Formula & Space group & System & expt. & Method & Remark & Result \\
\hline
orthorhombic Pb4MgSe4Te & Imm2, No. 44 & at the lattice parameters of Hg4MgSe4Te & - & DFT-PBEsol & - & lowest optical phonon frequency at Γ (imaginary shown as negative) -73.69 cm^-1 \\
cubic IrAu3 & Pm-3m, No. 221 & at the lattice parameters of IrPd3 & - & DFT-PBEsol & - & calculated E_gap 0.0 eV \\
BeO & P42/mnm & -1.2% biaxial strain in the (100) plane & unstrained BeO (bromellite, P63mc): highest zone-centre phonon = 1097 cm⁻¹ (Raman) & DFT-r2SCAN & without LO-TO splitting & highest optical phonon frequency at Γ 1005 cm^-1 \\
cubic Ba3GaO & Pm-3m, No. 221 & - & - & DFT-HSE06 & - & V/N 32 Å³ per atom \\
tetragonal Ir2CuAl & P4mm, No. 99 & at the lattice parameters of Ag2CuAl & - & TM & doubtful: the cell isn't fully relaxed & near-Fermi-level density of states (DOS, window half-width ≈ 0.2 eV) 0.896 states/eV per atom; mean magnitude of the group velocity on the Fermi surface 3.015 10⁵ m/s \\
Al5N2As3 & Imm2 & - & - & DFT-HSE06 & without LO-TO splitting & highest optical phonon frequency at Γ 710 cm^-1 \\
monoclinic Hg3Zn3Se4Te2 & Cm, No. 8 & at 1 GPa & - & B1WC & - & calculated smallest direct gap 0.724 eV \\
In3Al2As3P2 & R3m & - & - & PBE0 & - & calculated smallest direct gap 1.956 eV \\
Na2Mg2Si2O7 & P-31m & - & - & PET-OMAD-S (machine-learned potential) & - & V/N 11 Å³ per atom \\
antiperovskite Fe3ZnC & - & - & - & DFT-PBEsol & - & V/N 10 Å³ per atom \\
monoclinic Mg2CdZnO4 & Cm, No. 8 & +1% isotropic strain within the (001) plane & - & r²SCAN+D3(BJ)-ATM & - & elastic strain energy 1.225 meV atom⁻¹; direction-averaged in-plane stress σip (positive for tension) 1.530 GPa \\
monoclinic RbCl2 & C2/m, No. 12 & at the lattice parameters of CsCl2 & - & DFT-HSE06 & - & calculated E_gap 4.3 eV \\
BiSb3Se6 & Pmn21 & - & - & HSE06+D3(BJ) & - & ΔEf -0.3 eV/atom \\
rhombohedral CaPd2Sn & R-3m, No. 166 & - & - & DFT-PBEsol & - & V/N 20 Å³ per atom \\
rhombohedral Ti2CS & R3m, No. 160 & - & - & SCAN & - & ΔEf -1.4 eV/atom \\
rhombohedral LiCo2IO6 & R3, No. 146 & - & - & DFT-r2SCAN & - & lowest optical phonon frequency at Γ (imaginary shown as negative) 196.4 cm^-1 \\